Computed values

compound; space group; system; method; remark; result
PdTl2Br4Cl2; I4/mmm; -; DFT-PBEsol; doubtful: the gap is so narrow that the bands may be inverted; hole effective mass mh* harmonically averaged over directions 0.932 m_0
NbNiCuAl; F-43m; (110) facet, 6.3 Å thick; HSE12; -; near-Fermi-level density of states (DOS, window half-width ≈ 0.2 eV) 0.336 states/eV per atom
In5NP3As; R3m; -; DFT-PBEsol; -; "elastic tensor component C44 26.39 GPa; Hill-averaged Poisson ratio 0.316; Vickers hardness (empirical model) 4.380 GPa; aggregate compressional wave velocity VP 4.526 km s⁻¹; vt (polycrystal) 2.347 km s⁻¹; θD from elastic constants 271.8 K"
AuAg2Sn4; C2/m; (001) facet, 16.6 Å thick; MS-PBEl; doubtful: it includes the strain energy of another functional's geometry; E_surf 0.59 J/m2
ScNbCo2Sb2; Pmn21; neutral Sc_Nb, supercell of 24 atoms; DFT-r2SCAN; doubtful: the moment doesn't fit the electron count, so bands are partly filled on this k-mesh; "computed maximum gap around the Fermi energy 0.847 eV; computed energy separation between the highest filled and lowest empty states 0.000 eV"
A15 Nb3Ir; -; -; optB86b-vdW; -; near-Fermi-level density of states (DOS, window half-width ≈ 0.4 eV) 0.779 states/eV per atom
Fe3CoNi; R3m; (11-20) facet, 4.9 Å thick; PET-OMat-S (machine-learned potential); not the ground state; E_surf 2.36 J/m2
Ti2VAu; Ama2; -; DFT-r2SCAN; -; near-Fermi-level density of states (DOS, window half-width ≈ 0.4 eV) 0.902 states/eV per atom
NiAl2O4; I41/amd; W_Ni, 1 in every 4 substituted; DFT-r2SCAN; doubtful: it includes the strain energy of another functional's geometry; substitution energy E_sub 1.73 eV
VB; I41/amd; (110) facet, 4.2 Å thick; DFT-r2SCAN; -; E_surf 3.50 J/m2
TaMoS2Se2; P3m1; I_Se (site 1 of 4), 1 in every 12 substituted; r²SCAN+D3(BJ); -; substitution energy E_sub 1.29 eV
ZrNi4In; F-43m; -; DFT-PBEsol; -; near-Fermi-level density of states (DOS, window half-width ≈ 0.4 eV) 0.833 states/eV per atom
MgBi2Te4; R-3m; 2D sheet, 2-layer slab; HSE06+D3; -; E_vac − E_VBM 5.26 eV
GdCuGe; P63/mmc; -; DFT-PBEsol; -; total magnetic moment per atom 2.35 μB per atom
Li3UO4; I4/mmm; -; PBEsol+U; -; total magnetic moment per atom 0.12 μB per atom
VSe; Cmcm; Nb substituting for V, 1 in 16; DFT (LDA); -; computed energy separation between the highest filled and lowest empty states 0.000 eV